Within DFT-r2SCAN, TiMoTe4 (space group P-6m2) (remark: doubtful: it includes the strain energy of another functional's geometry) is found to have a ΔE_f of -0.49 eV atom⁻¹. Within PET-OMat-S (machine-learned potential), BaMnPbBi (space group Imm2) (remark: doubtful: it relaxed to a cell whose proportions differ from the given one's by over 8%) is found to have a ΔE_f of -0.19 eV atom⁻¹. Within vdW-DF, CaVO3 (space group Cmcm) (remark: doubtful: it includes the strain energy of another functional's geometry) is found to have a ΔE_f of -3.08 eV atom⁻¹. Within SevenNet-l3i5 (machine-learned potential), SrPbHf2O6 (space group Fm-3m) is found to have a ΔE_f of -2.96 eV atom⁻¹. Within r2SCAN+D3(BJ), W2SSe3 (space group Pmn21) is found to have a ΔE_f of -0.70 eV atom⁻¹. Within PET-OMat-S (machine-learned potential), AuGa3 (space group Pm-3n) is found to have a ΔE_f of -0.04 eV atom⁻¹. ScAlP2 (space group P3m1) was studied in DFT-r2SCAN (remark: doubtful: it includes the strain energy of another functional's geometry), where its ΔE_f equals -0.90 eV atom⁻¹. Within DFT (LDA), alpha-quartz SiO2 (space group P3221) (remark: doubtful: it includes the strain energy of another functional's geometry) is found to have a ΔE_f of -3.23 eV atom⁻¹. In the lab, it shows a formation enthalpy of -911 kJ/mol (α-quartz, 298 K).